tetragonal SrSe3 in P-421m, tetragonal
functional: r2SCAN+rVV10 and r2SCAN
mean LO phonon frequency ω_LO: 18 meV

beta-dialuminium titanium pentaoxide in Cmcm, orthorhombic
functional: DFT-r2SCAN
mean LO phonon frequency ω_LO: 93 meV

tetragonal Zn2GaPN4 in I-4, tetragonal
functional: DFT-r2SCAN
mean LO phonon frequency ω_LO: 87 meV

Sr4GeP4 in P-43n
functional: r2SCAN+rVV10 and r2SCAN
mean LO phonon frequency ω_LO: 33 meV